Simulation summary

Task: estimate the r2SCAN result for the Ti(Hf) defect in HfTe2 (hafnium(IV) telluride) [Fd-3m, No. 227] (1/16 substitution).
Answer: substitution energy 0.60 eV

Task: estimate the rev-vdW-DF2 result for In substituting for Ge (site 2 of 2) in R8 Ge [R-3] (1 in 32) (remark: doubtful: it includes the strain energy of another functional's geometry).
Answer: substitution energy 0.42 eV

Q: What does PBE give for Si substituting for Sb (site 3 of 4) in In5AlAs2Sb4 [P3m1] (1 in 16)?
A: The substitution energy is 0.88 eV.

Q: What does LDA give for Y substituting for Mg (site 2 of 2) in Mg2Zn5O7 [R3m] (1 in 6) (remark: doubtful: it includes the strain energy of another functional's geometry)?
A: The substitution energy is -0.33 eV.

Task: estimate the r2SCAN+rVV10 result for the Mo(Ta) defect in ordered Ta0.5Nb0.5Co3 [Fm-3m, No. 225] (1/4 substitution) (remark: doubtful: it includes the strain energy of another functional's geometry).
Answer: substitution energy 0.93 eV

Q: What does PET-OMat-S (machine-learned potential) give for the Ge(P) defect in TiCs2PS [P2/m, No. 10] (1/5 substitution)?
A: The substitution energy is 0.98 eV.

Task: estimate the PBEsol result for the Pb(In) defect in In2Ga5P7 (indium gallium phosphide) [Imm2, No. 44] (1/4 substitution).
Answer: substitution energy 1.58 eV

Task: estimate the PBE result for the P(S) defect in ordered PbS0.5Se0.5 [R-3m, No. 166] (1/7 substitution).
Answer: substitution energy 1.86 eV

Task: estimate the r2SCAN+D3(BJ) result for Na substituting for Zr in ZrTi3Si4 [Pm] (under -2.4% of biaxial strain in the (100) plane (on the ordered crystal's own axes), 1 in 4) (remark: doubtful: it includes the strain energy of another functional's geometry).
Answer: substitution energy 3.59 eV

Task: estimate the PBEsol result for the As(Ge) defect in GeSi5 [P2/m, No. 10] (1/4 substitution).
Answer: substitution energy 0.36 eV

Task: estimate the LDA result for the Ga(Zn) defect (site 2 of 2) in MgZn2O3 (magnesium zinc oxide) [P63mc, No. 186] (1/12 substitution) (remark: doubtful: it includes the strain energy of another functional's geometry).
Answer: substitution energy 0.11 eV

Q: What does PBE+D3 give for Sn substituting for Ga in GaAlAsSb [Pmm2] (1 in 8) (remark: doubtful: it includes the strain energy of another functional's geometry)?
A: The substitution energy is 0.86 eV.

Task: estimate the PET-OMat-S (machine-learned potential) result for the Ge(Sb) defect in Na3As-type trirubidium antimonide (1/6 substitution).
Answer: substitution energy 2.05 eV

Q: What does r2SCAN give for the Cd(Tl) defect in L12 Tl3La (1/24 substitution)?
A: The substitution energy is 0.21 eV.

Q: What does MACE-MPA-0 (machine-learned potential) give for the Se(P) defect in Ga3PAs2 [P3m1, No. 156] (biaxially strained by +0.5% in the (0001) plane ({111} in cubic notation), substituted fraction 1/4)?
A: The substitution energy is -0.07 eV.

Task: estimate the MACE-MPA-0+D3(BJ) (machine-learned potential) result for the P(Te) defect (site 3 of 3) in ordered GaTe0.75Se0.25 [P-3m1, No. 164] (1/18 substitution).
Answer: substitution energy 0.47 eV